First-principles data

compound	symmetry	case	method	remark	result
monoclinic gadolinium oxide	C2/m	(100) facet, top layer half a plane of O, then GdO, from the bulk band edges	HSE	-	ionisation energy 6.9 eV
orthorhombic SrCu2GeSe4	Ama2	Sr-site Tb (Tb_{Sr})	r2SCAN with HSE06 band edges	4f levels left out	(+/−) level relative to the valence band maximum 1.48 eV; (+/−) level's depth below the conduction band minimum 0.22 eV
monoclinic scandium(III) sulfide (Sc2S3)	C2/m	Sc-site Er (Er_{Sc}), 2d (0, 0.5, 0.5), growth limit minimizing the defect's ΔHf	r2SCAN with HSE06 band edges	-	midgap formation energy 0.03 eV
hexagonal Sm2Mn12P7	P-6	(21-30) facet, top layer Mn, then P (out of MnP), Mn, P, Mn, Mn (out of MnP), Mn and SmMnP	r²SCAN	-	vacuum work function 3.3 eV